First-principles data

We ran DD-PBE0 on HSE06 geometries on a Li_Al center in wurtzite aluminum nitride (charge 0, spin 1, about Cs symmetry, nucleus: Li with 4 N at 1.90 to 2.29 Å, part of the defect, 2.2 Å from the atom with the most spin) and found that its isotropic ⁷Li hyperfine coupling a is -8.51 MHz, its axial ⁷Li hyperfine coupling b (A∥ = a + 2b) is -1.46 MHz, its quadrupole coupling eQVzz/h of ⁷Li is 0.43 MHz and its net spin on the atom (in its Voronoi cell) is 0.061 electrons.

We ran B3LYP-D4/C-PCM on the second transition state (TS2) in the mechanism by which HF cleaves the Mo–O bond of MoO₂(OH)-OMoO₂OH (a cluster representing MoO₃) in water (4 further explicit waters, etchant at 1 mol/L, a path on which the metal first binds the new group; at this point: Mo-O breaks and H transfer) and found that its Mo-O distance (bond to the leaving group) is 2.616 Å and its magnitude of the imaginary frequency is 380 cm-1.

When the reaction O-Zr(NEtMe)3* + O3 → O-Zr(NEtMe)2(NMeCHMe-OOOH)* (oxidant's insertion; following O-H* + Zr(NEtMe)4 → O-Zr(NEtMe)3* + HNEtMe; the grafted Zr is bonded to one O and one OH of the surface) on hydroxylated (101) surface of α-cristobalite SiO₂, 4.9 OH nm⁻², all single silanols (1.63 nm² cell) is calculated with transition-state theory on HSE06-D3(BJ)//r2SCAN+rVV10 (remark: not checked against measurements; a higher saddle may lie on the way; a spin crossing wasn't calculated; an electron probably moves on adsorption; its electronic state is in doubt; one determinant describes ozone poorly; the surface has already gained unpaired spins), the log10 of the rate constant of crossing the barrier in s⁻¹ (from the adsorbed state, 100 °C) is 8.4, the log10 of the rate constant of crossing the barrier in s⁻¹ (from the adsorbed state, 200 °C) is 9.4, the log10 of the rate constant of crossing the barrier in s⁻¹ (from the adsorbed state, 300 °C) is 10.0 and the log10 of the rate constant of crossing the barrier in s⁻¹ (from the adsorbed state, 400 °C) is 10.5.

We ran DD-PBE0 on HSE06 geometries on a Mn_Si center in disilicon dinitride oxide in Cmc2₁, no. 36 (charge +1, spin 1, about C1 symmetry, nucleus: Si with 1 O at 1.61 Å and 3 N at 1.71 to 1.76 Å, 3.12 Å from the atom with the most spin) (remark: the isotropic part lacks core polarization) and found that its isotropic ²⁹Si hyperfine coupling a is -6.64 MHz and its axial ²⁹Si hyperfine coupling b (A∥ = a + 2b) is -0.91 MHz.

When a single manganese adatom on copper (100) subjected to 1.5% in-plane biaxial compression is calculated with DFT-PBEsol (remark: not checked against measurements), the hopping diffusion barrier in the easiest direction is 0.474 eV.

We ran r2SCAN ΔSCF on a metal with a share of the trapped electrons at an O vacancy holding one H (charge -1; with two electrons trapped on metals) in amorphous Ga-Zn oxide (Ga:Zn = 5:1) (remark: not checked against measurements; a learned potential made the glass; without the cell's charged background, about 0.2 eV higher per unit of positive charge; some sites include a lasting rearrangement of the glass) and found that its core-level Ga 2p binding-energy shift (relative to its element's mean in the defect-free film, mean over 52 sites where that is Ga) is -0.57 eV, its core-level Ga 2p binding-energy shift (relative to its element's mean in the defect-free film, lowest of 52 sites where that is Ga) is -1.12 eV, its core-level Ga 2p binding-energy shift (relative to its element's mean in the defect-free film, highest of 52 sites where that is Ga) is -0.21 eV, its core-level Ga 2p binding-energy shift (relative to its element's mean in the defect-free film, mean over the 38 sites where it's bonded to 3 O) is -0.57 eV, its core-level Ga 2p binding-energy shift (relative to its element's mean in the defect-free film, mean over the 7 sites where it's bonded to 3 O and 1 H) is -0.50 eV and its core-level Ga 2p binding-energy shift (relative to its element's mean in the defect-free film, mean over the 5 sites where it's bonded to 4 O) is -0.62 eV.

We ran r2SCAN+rVV10 on a ferroelectric o-phase (Pca21) Hf₀.₅Zr₀.₅O₂ (001) layer between two grounded W (110) contacts (8 cation planes thick, ordered alloy, bcc W strained to fit the film, abrupt single-domain model, polarization counted from cubic fluorite, with V in place of all the outermost cations and 1/2 O added for each outermost cation at its top interface, polarized toward the top interface, at the interface that the polarization points toward) (remark: not checked against measurements; the film reconstructed here) and found that its distance from the film's outermost cations to the electrode's first plane is 2.36 Å, its buckling of the electrode's first plane is 0.42 Å, its Bader charge of the nearer half of the electrode is 5.34 e/nm², its mean Bader charge of the film's outermost O is -1.13 e and its greatest height of the film's O beyond its outermost cations is 1.24 Å.

We ran r2SCAN on r2SCAN+rVV10 geometries on the reaction Si-CH3 + H2S → Si-SH + CH4 of one molecule with one Si-CH3 bond in a-SiC:H (42 at.% H, Si₄₀C₄₄H₆₀) (at one 1.89 Å bond picked for a low product, with the attacked Si bonded to 4 C, and the leaving C to 3 H and 1 Si at angles of 104°, 109° and 122° to the bond) (remark: barely checked against measurements; the glass is a bond-switching model; probably about 0.2 eV too low, to judge by coupled cluster on molecules; the highest of 2 saddles) and found that its transition-state energy (relative to the free gas and the empty glass) is 2.33 eV and its activation barrier (from the molecule's lowest state beside the bond) is 2.03 eV.

When the C-H pair (interstitial C and interstitial H) in RuAl in Pm-3m (CsCl type structure, 108-site supercell, 1.99 Å apart, sharing 3 host neighbours, C beside 2 Al and 4 Ru, H beside 2 Al and 2 Ru) is calculated with DFT-r2SCAN (remark: not checked against measurements), the binding energy (positive if they attract) is -0.699 eV.

When the cleavage of the Ge–O bond by H₃PO₄ in water for the Ge(OH)₃-OSiH₃ cluster model of oxidized SiGe (6 further explicit waters, etchant at 1 mol/L, associative path) is calculated with ωB97M-V/SMD//B3LYP-D4 (remark: this method missed its lab check), the Gibbs energy barrier at 25 °C (largest rise from the reactants or any minimum reached first) is 51.0 kJ/mol, the log10 of the Eyring rate per bond in s⁻¹ (25 °C, 1 mol/L of etchant) is 3.9 and the log10 of the second-order Eyring rate constant per bond in L mol⁻¹ s⁻¹ (25 °C, dilute limit) is 3.9.

We ran harmonic transition-state theory on optB88-vdW//rev-vdW-DF2 on hydrogen abstraction from CH₃OH* by hfac* yielding CH₃O* and Hhfac* on the (100) face of rhodium (Hhfac: hexafluoroacetylacetone (enol), hfac: hexafluoroacetylacetonate) (remark: the same calculation in rev-vdW-DF2 missed its lab check on barriers; a lower minimum lies just before the saddle) and found that its log10 of the forward rate constant in s⁻¹ (200 °C, per site at unit coverages) is 13.0, its log10 of the forward rate constant in s⁻¹ (300 °C, per site at unit coverages) is 12.8 and its log10 of the forward rate constant in s⁻¹ (400 °C, per site at unit coverages) is 12.6.

We ran HSE06-D3(BJ)//r2SCAN+rVV10 on the etch step (*GeH)(*Si)2Si(OH) + H2O(g) → (*GeH)(*Si)Si(OH)2 + *SiH (H2O breaking the Si-Si back bond) on Si₀.₅Ge₀.₅(100)-(2×1):H (one H per dimer atom) (at the Si that starts bonded to O at 1.66, Si at 2.35, Si at 2.36 and Ge at 2.47 Å, whose 2.36 Å bond breaks, 1.22 nm² cell) (remark: r2SCAN+rVV10 missed its lab check on barriers; one random arrangement of the alloy) and found that its activation barrier (from the adsorbed state) is 1.59 eV, its transition-state energy (relative to the separated reactants) is 1.12 eV and its reverse barrier is 1.43 eV.